Simulation summary

With DFT-LDA, we obtain for pyrite-type stannic oxide (Pa-3, #205) a calculated band gap of 0.9 eV. Experimentally, SnO2 (P42/mnm) has a band gap of 3.7 eV (n-type).
With DFT-LDA, we obtain for a neutral vacancy on the S sublattice (V_S) in WMoS₂Te₂ (P-6m2, #187) (relative to the pure elements, supercell of 24 atoms) (remark: doubtful: it includes the strain energy of another functional's geometry) a ΔE_f of 3.7 eV.
With GGA-PBE, we obtain for Ti-site Sb (Sb_Ti) (site 1 of 2) in LaTi₂TaO₈ (I-4m2, #119) (1 in every 6 substituted) (remark: doubtful) a total spin magnetic moment of the cell of 0.109 μ_B and a max. atomic spin moment m_s of 0.022 μ_B.
Calculations on Ga-site Hg (Hg_Ga) (site 2 of 2) in ordered Ga₀.₆Al₀.₄As (Cm, #8) (1 in every 9 substituted) with GGA-PBE (remark: doubtful) yield a substitution energy E_sub of 1.5 eV.
Calculations on a freestanding sheet of W₂MoS₄Se₂ with HSE (remark: doubtful) yield an EA of 3.9 eV.
With GGA-PBEsol, we obtain for a neutral vacancy on the Ti sublattice (V_Ti) in ordered Zr₀.₅Ti₀.₅O₂ (Pmma, #51) (48 atoms/cell) a total spin magnetic moment of the cell of 4 μ_B and a max. atomic spin moment m_s of 0.735 μ_B.
Calculations on a neutral vacancy on the Si sublattice (V_Si) in alpha-strontium disilicide (24 atoms/cell) with r²SCAN yield a calculated largest energy gap near the Fermi level of 0.204 eV and a calculated highest occupied to lowest unoccupied eigenvalue gap of 0.000 eV. Experiment gives undoped SrSi2 (SrSi2 type, P4332) a band gap of 0.04 eV (thermal gap from carrier density at 180-300 K, Hall carrier density).
Calculations on Ti4TaSiGe6 (P2) with PET-OMat-S (machine-learned potential) yield an E_f of -0.4 eV atom⁻¹.
Calculations on I-site Te (Te_I) in AgO₄I (I-42m, #121) (12.5% Te-doped, at a (001) biaxial strain of -1% (ordered structure's axes)) with GGA-PBE yield an a of 5.168 Å, a c-axis length of 7.793 Å, an average bond length at the dopant site (4 nearest neighbors) of 1.859 Å and a relative change in mean atomic volume of 1.345 %.
Calculations on the (100) ordered Sc₀.₆Ga₀.₄N surface (C2/m, #12) (d_slab = 3.5 Å) with DFT-LDA yield a mean nearest-neighbour (NN) spacing of 2.004 Å, a slab thickness between the outermost nuclei of 2.939 Å and a minimum atomic pair distance r_min of 1.950 Å.
Calculations on a neutral vacancy on the In sublattice (V_In) in CuPt-ordered In₀.₅Ga₀.₅As (28 atoms/cell) with DFT-LDA (remark: doubtful) yield a total spin magnetic moment of the cell of 0.167 μ_B and a max. atomic spin moment m_s of 0.060 μ_B.
With r²SCAN, we obtain for the (010) ordered Sb₂S₁.₅Te₁.₅ surface (C2/m, #12) (d_slab = 4.1 Å) a valence band maximum below the vacuum level of 5.0 eV.
With GGA-PBEsol, we obtain for a neutral vacancy on the Pb sublattice (V_Pb) (next to 2 S and 4 Se) in Pb₃S₂Se (I4/mmm, #139) (relative to the pure elements, supercell of 30 atoms) a ΔE_f of 2.2 eV.
With GGA-PBEsol, we obtain for a (100) slab of CaCO (ca. 9 Å thick, outermost carbon exchanged for germanium) a mean nearest-neighbour (NN) spacing of 1.769 Å, a vertical distance between the top and bottom atoms of 9.786 Å and a nearest-neighbour distance from a substitution site to the rest of the slab of 1.880 Å.
Calculations on sodium lanthanum titanate (Cmmm, #65) with MACE-MPA-0 (machine-learned potential) yield an average volume per atom of 12 A^3/atom.
With PBE+D3, we obtain for a neutral vacancy on the Si sublattice (V_Si) (site 2 of 2) in ordered Ge₀.₂₅Si₀.₇₅O₂ (C2, #5) (relative to the pure elements, supercell of 24 atoms) (remark: doubtful: it includes the strain energy of another functional's geometry) a ΔE_f of 14.6 eV.